Computed values

formula  system  functional  remark  segregation energy from a substitutional site in bulk NiSi2 (negative if bound) [eV]
S occupying a Si site at the coincidence-site-lattice Σ5 (210)[001] symmetric tilt boundary in fluorite NiSi2  substituting for Si 0.9 Å from the boundary plane, one solute atom per 1.30 nm²  r2SCAN meta-GGA  not checked against measurements  -0.98